First-principles data

aqueous reaction of HBr with Ti(OH)3-NHTi(OH)3 (a model cluster for the oxidised surface of titanium nitride) that breaks the Ti–N bond, extra explicit H2O: 3, etchant: 1 mol/L, preassociated, pathway: metal binds incoming ligand first / ωB97M-V/SMD//B3LYP-D4 (remark: this method missed its lab check; no saddle was found, so a constrained structure stands in for it; includes the metal's uptake of water; the metal may hold too few waters; forms with a further bridge, which can be much lower, were left out) / electronic energy of the second transition state (Ti–N bond breaking) with respect to the isolated reactants: -96.7 kJ mol⁻¹
aqueous cleavage of the Si-Ge bond of Si(OH)-Ge at a corner of a ten-atom cage cut from silicon and capped with H, as on a (111) face, with Si elsewhere (a cluster model of SiGe) by HF2⁻, 3 added explicit waters, c(etchant) = 1 mol/L, along the associative path / ωB97M-V/SMD//B3LYP-D4 (remark: this method missed its lab check; no saddle was found, so a constrained structure stands in for it) / electronic energy of the second transition state (Si–Ge bond breaking) with respect to the isolated reactants: -10.0 kJ mol⁻¹